Calculated properties

1. Cd-doped InAlP₂ (P-4m2, 1.4×10²¹ cm⁻³, 12.5% of In sites substituted), ordered alloy, neutral dopants in a periodic supercell, undoped r2SCAN lattice parameters, without SOC: HSE06 on r²SCAN geometries (remark: not checked against measurements) doped-to-undoped band velocity ratio at the Fermi surface, corrected for supercell band folding 0.96, fraction of spectral weight remaining in the unfolded band at the Fermi surface (FS) 77 %, proportion of the band's wavefunction weight on Cd sites at E = EF 6.6 %, projection of the pristine host band onto the atom the dopant replaces, at the Fermi surface 2.2 %
2. α-phase Ga₂O₃ (space group R-3c) with 2.08% of the O atoms replaced by H (1.3×10²¹ cm⁻³), periodic neutral impurities, r2SCAN lattice of the undoped host, spin-orbit coupling neglected: LAK on r²SCAN geometries (remark: not checked against measurements; the mass is rough, as the band is strongly mixed) doped-to-undoped band velocity ratio at the Fermi surface, corrected for supercell band folding 0.65
3. InN (P63mc) with Te on 1.39% of the N sites (4.5×10²⁰ cm⁻³), periodic array of neutral dopants, at the undoped r2SCAN lattice, no spin-orbit coupling: TASK on r²SCAN geometries (remark: not checked against measurements) doped-to-undoped band velocity ratio at the Fermi surface, corrected for supercell band folding 1, fraction of spectral weight remaining in the unfolded band at the Fermi surface (FS) 97 %, proportion of the band's wavefunction weight on Te sites at E = EF 0.7 %, projection of the pristine host band onto the atom the dopant replaces, at the Fermi surface 0.9 %
4. wurtzite-phase CdSe (P6_3mc) with an Br concentration of 4.9×10²⁰ cm⁻³ (2.78% of the Se sites), regular array of uncharged dopant atoms, r2SCAN+rVV10-optimized cell of the undoped host, spin-orbit effects omitted: HSE06 on r²SCAN geometries (remark: not checked against measurements) doped-to-undoped band velocity ratio at the Fermi surface, corrected for supercell band folding 1, fraction of spectral weight remaining in the unfolded band at the Fermi surface (FS) 98 %, proportion of the band's wavefunction weight on Br sites at E = EF 1.3 %, projection of the pristine host band onto the atom the dopant replaces, at the Fermi surface 1.5 %
5. InGaZnO₄ (R3m) with [La_In] = 7.7×10²⁰ cm⁻³ (6.25% of all In sites), crystalline, Ga and Zn in distinct layers, ordered neutral dopants, lattice constants fixed at pristine r2SCAN values, SOC neglected: TASK on r²SCAN geometries (remark: not checked against measurements) conduction band velocity renormalization v/v_undoped at the nominal Fermi level for one electron per dopant (corrected for Brillouin-zone folding) 1.01, spectral weight of the unfolded conduction band at the level corresponding to one electron per dopant 96 %, fraction of conduction-band weight on lanthanum at the level one electron per dopant would fill to 0.2 %, CB weight on replaced host atom (undoped, at EF for n = N_dopant) 1.7 %
6. AlSb (space group F-43m) doped with 5.4×10²⁰ cm⁻³ Ge occupying 3.12% of the Al sublattice, regular array of uncharged dopant atoms, r2SCAN+rVV10-optimized cell of the undoped host, spin-orbit effects omitted: TASK on r²SCAN geometries (remark: not checked against measurements) conduction band velocity renormalization v/v_undoped at the nominal Fermi level for one electron per dopant (corrected for Brillouin-zone folding) 0.97, spectral weight of the unfolded conduction band at the level corresponding to one electron per dopant 83 %, fraction of conduction-band weight on germanium at the level one electron per dopant would fill to 4.1 %, CB weight on replaced host atom (undoped, at EF for n = N_dopant) 1.3 %
7. GaAs (F-43m) with a substitutional mercury concentration of 1.4×10²¹ cm⁻³ (6.25% of the gallium sublattice), periodic neutral impurities, r2SCAN lattice of the undoped host, spin-orbit coupling neglected: LAK on r²SCAN geometries (remark: not checked against measurements; the mass is rough, as the band is strongly mixed) doped-to-undoped band velocity ratio at the Fermi surface, corrected for supercell band folding 0.96
8. WS₂ (2H polytype, P63/mmc) containing 7.7×10²⁰ C atoms per cm³ on 2.08% of its S lattice sites, layered bulk, neutral dopants in a periodic supercell, undoped r2SCAN+rVV10 lattice parameters, without SOC: r²SCAN on r²SCAN+rVV10 geometries (remark: not checked against measurements) band velocity relative to the undoped band's, corrected for the dopant array's band folding, valence band, at the level one hole per dopant would reach 0.72, spectral weight retained by the unfolded valence band at the level one hole per dopant would reach 77 %, carbon share of the valence band at the level one hole per dopant would reach 2.5 %, original-atom share of the valence band before doping at the one-hole-per-dopant level 0.7 %
9. Ta_Zn-doped Zn₂SnO₄ (P₄₁₂₂) at 6.25% site fraction, 1.5×10²¹ Ta/cm³, r2SCAN cell dimensions of the dopant-free crystal, periodic neutral dopants on 6-coordinate sites with O ligands, local point group 1, spin-orbit effects excluded: HSE06 on r²SCAN geometries (remark: not checked against measurements) conduction band velocity renormalization v/v_undoped at the nominal Fermi level for one electron per dopant (corrected for Brillouin-zone folding) 0.93, spectral weight of the unfolded conduction band at the level corresponding to one electron per dopant 79 %, fraction of conduction-band weight on tantalum at the level one electron per dopant would fill to 2.7 %, CB weight on replaced host atom (undoped, at EF for n = N_dopant) 1.1 %
10. α-phase Ga₂O₃ (space group R-3c) with 6.25% of the Ga atoms replaced by Ta (2.6×10²¹ cm⁻³), periodic neutral impurities, r2SCAN lattice of the undoped host, spin-orbit coupling neglected: r²SCAN (remark: not checked against measurements; dopant states pin the Fermi level, so the carrier count is an estimate) band velocity relative to the undoped band's (corrected for the array's band folding, conduction band, at the level that 0.5 electrons per dopant would reach) 0.92, spectral weight kept by the unfolded band (conduction band, at the level that 0.5 electrons per dopant would reach) 90 %, share of the band on Ta (conduction band, at the level that 0.5 electrons per dopant would reach) 5.3 %, share of the band on the replaced atom before doping (conduction band, at the level that 0.5 electrons per dopant would reach) 3.2 %
11. GaSb (F-43m) with a substitutional tin concentration of 1.1×10²¹ cm⁻³ (6.25% of the gallium sublattice), regular array of uncharged dopant atoms, r2SCAN+rVV10-optimized cell of the undoped host, spin-orbit effects omitted: TASK on r²SCAN geometries (remark: not checked against measurements) doped-to-undoped band velocity ratio at the Fermi surface, corrected for supercell band folding 1.01, fraction of spectral weight remaining in the unfolded band at the Fermi surface (FS) 71 %, proportion of the band's wavefunction weight on Sn sites at E = EF 11 %, projection of the pristine host band onto the atom the dopant replaces, at the Fermi surface 2.9 %
12. Pb-doped Si₃Ge (P-4m2, 3.12% of Ge sites substituted, 3.8×10²⁰ cm⁻³), ordered alloy, neutral dopants in a periodic supercell, undoped r2SCAN lattice parameters, without SOC: LAK on r²SCAN geometries (remark: not checked against measurements) conduction band velocity renormalization v/v_undoped at the nominal Fermi level for one electron per dopant (corrected for Brillouin-zone folding) 1.01, spectral weight of the unfolded conduction band at the level corresponding to one electron per dopant 99 %, fraction of conduction-band weight on lead at the level one electron per dopant would fill to 2.0 %, CB weight on replaced host atom (undoped, at EF for n = N_dopant) 1.3 %
13. γ-InSe (R3m) with Cl on 3.12% of the Se sites (5.3×10²⁰ cm⁻³), bulk layered crystal, periodic array of neutral dopants, site beside 3 In (in its layer's upper half, along z), at the undoped r2SCAN+rVV10 lattice, no spin-orbit coupling: TASK on r²SCAN+rVV10 geometries (remark: not checked against measurements) doped-to-undoped band velocity ratio at the Fermi surface, corrected for supercell band folding 0.92, fraction of spectral weight remaining in the unfolded band at the Fermi surface (FS) 88 %, proportion of the band's wavefunction weight on Cl sites at E = EF 3.5 %, projection of the pristine host band onto the atom the dopant replaces, at the Fermi surface 1.1 %
14. Ge-doped α-Ga₂O₃ (space group R-3c), 1.56% Ge on the Ga sublattice, 6.5×10²⁰ cm⁻³, periodic neutral impurities, r2SCAN lattice of the undoped host, spin-orbit coupling neglected: LAK on r²SCAN geometries (remark: not checked against measurements) doped-to-undoped band velocity ratio at the Fermi surface, corrected for supercell band folding 1, fraction of spectral weight remaining in the unfolded band at the Fermi surface (FS) 98 %, proportion of the band's wavefunction weight on Ge sites at E = EF 2.6 %, projection of the pristine host band onto the atom the dopant replaces, at the Fermi surface 0.9 %
15. aluminum-doped cubic ZnS (space group F-43m), 3.12% Zn-site substitution, 8.0×10²⁰ cm⁻³, periodic neutral impurities, r2SCAN lattice of the undoped host, spin-orbit coupling neglected: HSE06 on r²SCAN geometries (remark: not checked against measurements) doped-to-undoped band velocity ratio at the Fermi surface, corrected for supercell band folding 1.01, fraction of spectral weight remaining in the unfolded band at the Fermi surface (FS) 98 %, proportion of the band's wavefunction weight on Al sites at E = EF 2.5 %, projection of the pristine host band onto the atom the dopant replaces, at the Fermi surface 1.3 %
16. Cl-doped HfS₂ (P3̅m1), 5.56% Cl_S, 1.7×10²¹ cm⁻³, layered bulk, neutral dopants in a periodic supercell, undoped r2SCAN+rVV10 lattice parameters, without SOC: r²SCAN on r²SCAN+rVV10 geometries (remark: not checked against measurements) doped-to-undoped band velocity ratio at the Fermi surface, corrected for supercell band folding 0.93, fraction of spectral weight remaining in the unfolded band at the Fermi surface (FS) 96 %, proportion of the band's wavefunction weight on Cl sites at E = EF 0.8 %, projection of the pristine host band onto the atom the dopant replaces, at the Fermi surface 1.4 %